Simulation summary

an optimally tuned hybrid (PBE-based) predicts that Zn3Se2S (Cc, No. 9) has an optimally tuned short-range exact-exchange fraction of 35.1 % and a spread of the Wannier function used for tuning of 2.91 Å².
r²SCAN predicts that Li4Zr3O8 (P2/c) has a magnetic moment of 0.00 μ_B/atom.
r²SCAN gives ordered V5Ge1.5Si1.5 (Fmm2, No. 42) a rigidity modulus of 123 GPa and an elastic modulus of 293 GPa.
HSE06 predicts that C3O6N8 (P21212, No. 18) has a computed electronic band gap of 3.85 eV.
r²SCAN gives Zr3Si (P42/n, No. 86) a formation energy from the elements of -0.60 eV/atom. Experiment gives it a formation enthalpy of -52 kcal/mol (single crystal, 298.15 K).
the study of adsorption in HSE06+D4 (starting from r2SCAN's structures) gives LiAg3(111) (Pm-3m, No. 221) an E_ads of COOH (HSE06+D4) of -0.99 eV, an E_ads of HCOO (HSE06+D4) of -2.27 eV and a HSE06-D4 relative adsorption energy ΔΔE_ads(COOH − HCOO) of 1.28 eV.
HSE06 predicts that kyawthuite (bismuth antimonate) (C2/c, No. 15) has a computed electronic band gap of 4.29 eV.
r2SCAN+rVV10 predicts that Hf2CuAs (P21/m, No. 11) has a theoretical density of 11.96 g/cm³, an E_hull (compound itself excluded from the hull) of 7 meV/atom, a cohesive energy of 5.86 eV/atom and a density of states at the Fermi energy of 0.51 per eV per atom.